Computed values

MgZnS2 (P-4m2), In substitutional on Mg (In_Mg), 1 out of 8 by HSE06 hybrid DFT -> theoretical largest spacing between adjacent energy levels near the Fermi level 2.691 eV, theoretical HOMO-LUMO energy gap ΔEHL 0.321 eV, net μ_spin per cell 1 Bohr magnetons, maximum site-projected spin moment 0.299 Bohr magnetons
CaPb2SnTeS3 (Pm) by r2SCAN0 (remark: doubtful: it includes the strain energy of another functional's geometry) -> enthalpy of mixing ΔH_mix from the P2/m end members CaPb2SnTe4 and CaPb2SnS4 12.80 meV atom⁻¹
Ti6IrPd (Pm-3), Ag substitutional on Ir (Ag_Ir), 1 out of 4 by DFT (PBEsol) -> mean density of states in a window of roughly ±0.4 eV centred on EF 1.324 states/eV per atom
Fe3O4 (I41/amd) by DFT (PBEsol) -> mean density of states in a window of roughly ±0.4 eV centred on EF 0.872 states/eV per atom, degree of spin polarisation around EF -93.55 %
Mn2Fe10CoNi (Amm2) by MEAM (force field) -> ΘD (elastic) 364.6 K
hafnium diboride, (10-11)-oriented film, t ≈ 15 Å, outermost Hf atoms replaced with Zr by r2SCAN meta-GGA -> work function φ 4.05 eV
Mn4ZnGaC2 (P-6m2), (11-20)-oriented surface, 5.7-Å-thick slab by DFT (PBEsol) -> surface energy 2.32 J m⁻²
HfCrAlC (P-6m2) by r2SCAN meta-GGA -> lattice constant a 3.107 Å, unit cell dimension c 13.60 Å
Nb3Ir (Pm-3n), Lu substitutional on Ir (Lu_Ir), Lu doping level: 6.25% by DFT (PBEsol) -> mean density of states in a window of roughly ±0.4 eV centred on EF 0.762 states/eV per atom
Zr4VCN4 (Cm), Hf substituting for Zr (site 4 of 4), 1 in 12 by HSE06 hybrid DFT -> mean density of states in a window of roughly ±0.4 eV centred on EF 0.300 states/eV per atom
Mg3HfPd4 (P4/mmm) by DFT (PBEsol) -> mean density of states in a window of roughly ±0.2 eV centred on EF 0.510 states/eV per atom, c11 103.9 GPa, c12 113.4 GPa, c13 113.5 GPa, c33 106.4 GPa, c44 51.57 GPa
Bi7Sb (R3m) by PET-OMAD-S (machine-learned potential) -> mixing energy relative to Bi and Sb in the R-3m structure 1.174 meV atom⁻¹
Ta4VGe3 (I4/mcm), (100) surface, 10.0 Å film by PET-OMAD-S (machine-learned potential) -> surface energy 2.54 J m⁻²
PtSSe (C2/m), sheet, 4 layers by r2SCAN meta-GGA -> ionization potential 5.50 eV
Hf3MnIr2 (P4/mmm), (110)-oriented surface, 6.9-Å-thick slab by r2SCAN meta-GGA -> mean nearest-neighbour distance 2.735 Å, slab thickness d between the centres of the outermost atoms 4.889 Å, shortest nearest-neighbor distance 2.654 Å
MgZn2O3 (I-4m2), neutral O-site vacancy (V_O) (next to 2 Mg and 2 Zn), 30 atoms per supercell by r2SCAN meta-GGA -> average outward displacement of the defect's nearest neighbors -0.108 Å, maximum host-atom displacement 0.274 Å
In2Al3P2As3 (Imm2) by r2SCAN meta-GGA -> hole eff. mass (directional harmonic avg.) 0.261 m₀
CN (Pnnm), Ga substituting for N, 1 in 24 by r2SCAN+rVV10 -> substitution energy 6.02 eV
InGa4PSb4 (R3m), (11-20) surface, 4.3 Å film by PET-OMat-S (machine-learned potential) -> surface energy 0.31 J m⁻²
BaSi2, (010) film, about 8 Å thick, with La for the outermost Ba by HSE06 hybrid DFT -> mean density of states in a window of roughly ±0.2 eV centred on EF 0.229 states/eV per atom
MoIn2SbO8 (Cmmm), neutral O-site vacancy (V_O) (next to 1 In, 1 Mo and 1 Sb), 24 atoms per supercell by HSE06 hybrid DFT (remark: not the ground state) -> theoretical largest spacing between adjacent energy levels near the Fermi level 1.829 eV, theoretical HOMO-LUMO energy gap ΔEHL 1.829 eV, net μ_spin per cell 2 Bohr magnetons, maximum site-projected spin moment 0.598 Bohr magnetons
silver aluminum disulfide (P3m1), Hg substitutional on Al (Hg_Al), 1 out of 9 by r2SCAN+rVV10 -> substitution energy 4.08 eV
Sc4Pt2PdAg (R-3m), neutral Ag-site vacancy (V_Ag), 32-atom supercell, elemental reference states by HSE06 hybrid DFT (remark: doubtful: it includes the strain energy of another functional's geometry) -> formation energy E_f 0.42 eV
Y2CoZn (Fm-3m), (110)-oriented surface, 12.0-Å-thick slab by r2SCAN+rVV10 -> theoretical band gap 0.00 eV